Calculated properties

Q: What does r²SCAN+rVV10 give for phenol adsorbed on W(110) (clean surface) (simulation cell cross-section 1.13 nm²)?
A: The shift in the slab cell's dipole moment caused by adsorption (positive end towards vacuum counted as positive) is 0.63 e Å, the Φ(with adsorbate) − Φ(without adsorbate) is -1.02 eV, the shift in the adsorption energy due to zero-point vibrations is -0.11 eV and the harmonic adsorption entropy at 250 °C and 1 bar is -207 J/(mol K).

Task: estimate the rev-vdW-DF2//r²SCAN+rVV10 result for the reaction GeH4(g) → GeH3* + H* (dissociative adsorption) at the two atoms of one dimer (bare Ge and bare Ge) on clean Si₀.₅Ge₀.₅(001)-(2×1) surface, pseudomorphically strained to Si (−2.0% strain) (periodic surface cell, 2.36 nm²) (remark: not checked against measurements; one random arrangement of the alloy).
Answer: energy of adsorption before reaction, with negative values for bound states -0.29 eV and reaction energy with the separated reactants as the zero of energy, to the product -1.30 eV

Q: What does r2SCAN give for an O atom (bonded to 1 In, 1 Ga and 2 Zn; 3.02 Å from the defect) at an O vacancy holding one H (charge +1; as H on metal; the missing O was bonded to 2 In and 1 Zn; nearest metals In at 2.1 Å, In at 2.1 Å, Zn at 2.3 Å, Ga at 2.9 Å and Zn at 3.1 Å) in amorphous form of InGaZnO₄ (remark: not checked against measurements; a learned potential made the glass; the structure isn't a minimum in HSE06; without the cell's charged background, about 0.2 eV higher per unit of positive charge; with the core hole its sign may differ)?
A: The O 1s binding energy shift without final-state effects, relative to the O average in the defect-free film is -0.08 eV and the initial-state contribution to the O 1s binding energy shift, referenced to the same atom with no defect present is -0.03 eV.

Task: estimate the HSE06-D3//r²SCAN+rVV10 result for CO adsorbed on hydroxylated α-Al₂O₃(0001) with 15.3 × 10¹⁴ bridging OH per cm² (intact molecule, surface coverage 0.73 nm^-2) (remark: not checked against measurements).
Answer: ΔE_ads (negative means binding) -0.24 eV

Q: What does RPBE//rev-vdW-DF2 give for the reaction Ru(dmbd)(CO)3* + O* → Ru(CH3C(CH2)C(CH2)CH2)(CO)3* + OH* on Ru(10-15) (dmbd: 2,3-dimethylbutadiene) (remark: the barrier may be too low, as DFT didn't follow the whole path; a much lower path may exist)?
A: The energy barrier measured from the isolated adsorbed reactants is 2.63 eV.

Task: estimate the RPBE//rev-vdW-DF2 result for the reaction Ti(NH2)CpCl2* → Ti(HCl)Cp(NH)Cl* on N/Ti-terminated TiN(100) (remark: no saddle, and the path may rise further; the top lies below the separated reactants or products).
Answer: proposed-path barrier height above the adsorbed initial state 2.23 eV

Task: estimate the HSE06+rVV10 on r²SCAN+rVV10 geometries result for Fe single atom on defective free-standing 1H-MoS₂ monolayer with one missing Mo atom (remark: the same calculation in r2SCAN+rVV10 missed its lab check).
Answer: binding energy at the global-minimum site with respect to the free atom, positive if bound 7.97 eV and energy of the lowest-energy site referenced to the adatom on the pristine sheet -6.93 eV

Q: What does ωB97M-V//ωB97X-D3(BJ) give for dissociative electron attachment to gas-phase CF₃CH=CHCF₃ giving H⁻ + CF₃CHCCF₃ (parent molecule: (E)-1,1,1,4,4,4-hexafluoro-2-butene) (remark: not checked against measurements)?
A: The thermochemical threshold at 0 K is 4.17 eV.

Q: What does LAK on r²SCAN geometries give for an O atom (bonded to 2 In and 2 Zn at 1.94 to 2.36 Å) in In-Zn-O in the amorphous phase (In:Zn at. ratio 1:2) (melt-quench model no. 2, without defects) (remark: such values missed their lab check; a learned potential made the glass)?
A: The electric quadrupole coupling constant C_Q of the O-17 nucleus is -2.93 MHz.

Q: What does r2SCAN give for the asymmetric 87° grain boundary (1 -1 4)/(-1 1 -1) in L10 TiAl (remark: not checked against measurements; sensitive to the k-points; its electronic or magnetic state is unsure)?
A: The grain boundary formation energy is 1.29 J m-2.

Q: What does PBEsol ΔSCF on r²SCAN+rVV10 geometries give for a C atom (in C6H5S; bonded to 2 C and S, and to Co of the surface) of reacted PhSH (split into C6H5S (on Co) and H (on Co)) on bare Co(0001) slab (θ = 1.19 nm⁻²) (remark: not checked against measurements; other products may be lower)?
A: The core-level C 1s binding-energy shift (relative to C bonded to 2 C and S in gaseous PhSH, after adding the adsorbate-free surface's work function) is -1.40 eV.

Q: What does optB88-vdW//r²SCAN+rVV10 give for the reaction HfCl4 → HfCl3* + Cl* at a full inhibitor layer of bis(dimethylamino)dimethylsilane (bound by SiMe2(NMe2)2 + H* → SiC4H12N* + C2H7N; 1.7 per nm²) on amorphous HfO₂ surface with an OH density of 6.7 nm⁻² (simulation cell cross-section 1.19 nm²) (remark: not checked against measurements; includes a rearrangement of the surface; one patch of a glass that a learned potential made)?
A: The transition-state energy relative to the separated reactants is -1.06 eV, the ΔE‡ (from the adsorbed state) is 1.07 eV, the ΔETS = ETS(with inhibitor) − ETS(without inhibitor), best site on each surface is 0.94 eV and the reaction energy to the adsorbed products, relative to the separated reactants is -1.17 eV.